Calculated properties

[r²SCAN] HgB2O4 (space group C2/c): bulk modulus B0 = 50 GPa
[r²SCAN] CaSiB3 (space group No. 141): bulk modulus B0 = 121 GPa
[r²SCAN] ZrNbAl4 (space group No. 216): bulk modulus B0 = 135 GPa
[r²SCAN] Rh3Ge (space group No. 221): bulk modulus B0 = 241 GPa
[r²SCAN] LiSbO3 (space group No. 52): bulk modulus B0 = 116 GPa
[r²SCAN] Ti2MoB6 (space group R-3m): bulk modulus B0 = 282 GPa
[PBE] Ni5AlSi2 (space group No. 55): bulk modulus B0 = 190 GPa
[r²SCAN] MgZrN2 (space group No. 156): bulk modulus B0 = 176 GPa